Computed values

With r2SCAN+rVV10, we obtain for orthorhombic PtHBr in Ama2, orthorhombic an average volume of platinum atoms by Bader partitioning of 20.6 Å³, an average volume of hydrogen atoms by Bader partitioning of 3.9 Å³ and an average volume of bromine atoms by Bader partitioning of 28.9 Å³.
With r2SCAN+rVV10, we obtain for tetragonal Ra<sub>3</sub>Ti<sub>2</sub>S<sub>7</sub> in I4/mmm, tetragonal an enthalpy of formation of -2.00 eV atom⁻¹.